DFT results

When Cu<sub>2</sub>Hg<sub>2</sub>SiSe<sub>5</sub> (space group P-4) is calculated with r²SCAN+rVV10, the total magnetic moment per atom is 0.00 μB/atom. When Cu5O4 (space group P2/m) is calculated with r²SCAN+U, the E<sub>form</sub> is -0.69 eV/atom. We ran r²SCAN on La<sub>2</sub>ScN<sub>3</sub> (space group C2/m) and found that its volume per atom is 16.3 Å³ per atom. When FeCoGe2 (space group C2/m) is calculated with r²SCAN, the total magnetic moment per atom is 0.00 μB/atom. We ran r²SCAN+U on NiCr<sub>3</sub>O<sub>6</sub> (space group P-1) and found that its density ρ is 5.33 g/cm^3 and its energy relative to competing phases is 29 meV per atom. When BiScO<sub>2</sub> (space group Fmm2) is calculated with r²SCAN+rVV10, the total magnetic moment per atom is 0.00 μB/atom. We ran rev-vdW-DF2 on Ga<sub>2</sub>Sb<sub>2</sub>S (space group P-6m2) and found that its total magnetic moment per atom is 0.00 μB/atom. We ran r²SCAN+rVV10 on TcClF<sub>3</sub> (space group Pc) and found that its total magnetic moment per atom is 0.00 μB/atom. When Nb7Mn4Pd2 (space group C2/m) is calculated with r²SCAN, the density ρ is 8.51 g/cm^3, the energy relative to competing phases is 82 meV per atom, the cohesive energy (E<sub>coh</sub>) is 5.18 eV/atom and the N(E<sub>F</sub>) is 0.71 per eV per atom. When a (0001)-oriented Zr<sub>3</sub>O surface (space group R-3) is calculated with r²SCAN, the surface energy is 1.56 J/m^2. We ran r²SCAN on Sr<sub>2</sub>FeAuS<sub>4</sub> (space group P4<sub>2</sub>/mmc) and found that its volume per atom is 26.0 Å³ per atom. We ran r²SCAN+U on CoSc<sub>2</sub>ZrO<sub>6</sub> (space group R3) and found that its calculated band gap is 3.54 eV. We ran r²SCAN on Mn2Be17 (space group R-3m) and found that its volume per atom is 8.5 Å³ per atom. We ran r²SCAN+rVV10 on AgTiVO<sub>5</sub> (space group P-1) and found that its volume per atom is 12.0 Å³ per atom. When Cd3IrO6 (space group Ia-3) is calculated with r²SCAN, the volume per atom is 13.2 Å³ per atom. We ran AMSET (on r²SCAN's bands) on ZnTe (space group P6422) and found that its electron mobility μ<sub>n</sub> in the solar cell is 187.4 cm²/(V s) and its hole mobility in the cell is 119.3 cm²/(V s). When RbLiMnTe<sub>2</sub> (space group I-4m2) is calculated with r²SCAN+rVV10, the maximum local magnetic moment is 4.31 μB, the saturation magnetization is 0.00 T and the E(lowest non-FM order) − E(FM) is -85 meV per magnetic atom. We ran r²SCAN on YAuRu<sub>2</sub>O<sub>6</sub> (space group Cm) and found that its density ρ is 7.59 g/cm^3, its energy relative to competing phases is 167 meV per atom, its cohesive energy (E<sub>coh</sub>) is 5.29 eV/atom and its N(E<sub>F</sub>) is 0.38 per eV per atom. When MnInSi (space group P2<sub>1</sub>) is calculated with r²SCAN, the total magnetic moment per atom is 0.00 μB/atom. We ran the RPA on a reaction (on r²SCAN's orbitals, with some energies from r²SCAN) on MnAlF7 (space group Imma) (reaction: cathode_Li) (remark: from its rivals and with the correction of another form of a product) and found that its average potential for lithium uptake down to 1.5 V in the random phase approximation is 3.58 V. When BaAuInO<sub>4</sub> (space group C2/c) is calculated with r²SCAN, the volume per atom is 15.5 Å³ per atom. When CrAuAl<sub>2</sub> (space group P-1) is calculated with r²SCAN, the total magnetic moment per atom is 0.00 μB/atom. When Ba<sub>2</sub>Sr<sub>3</sub>(BO<sub>3</sub>)<sub>3</sub>Cl (space group Pnma) is calculated with a fit to the RPA's screening (on r²SCAN's bands), the screening parameter is 1.37 Å⁻¹. When CuZn<sub>3</sub>O<sub>3</sub> (space group Pmm2) is calculated with r²SCAN, the total magnetic moment per atom is 0.00 μB/atom.